[DD-r2SCAN] m-HfO₂, Hᵢ–Sr(Hf) pair, charge-state-specific ground-state geometry (remark: not checked against measurements): minimum principal component of the elastic dipole tensor, charge state -1, Fermi level at the valence band maximum (positive for expansion) = 12.2 eV, P2 (principal elastic dipole components ordered P1 ≤ P2 ≤ P3, positive = expansive), q = -1, EF = E_VBM = 19.2 eV, most positive principal value of the elastic dipole tensor for charge state -1, Fermi level pinned at the VBM (positive for an expansive defect) = 27.1 eV